When SnTe2S6 in P-3 (metal: Li) is calculated with r2SCAN+rVV10, the reduction limit against Li is 2.42 V and the capacity for Li of the first step of reduction is 126 mAh/g.
When NaSnP in P6$_{3}$mc, no. 186 is calculated with vdW-DF3-opt2, the density is 3.77 g/cm³ and the energy above competing phases is -39 meV/atom.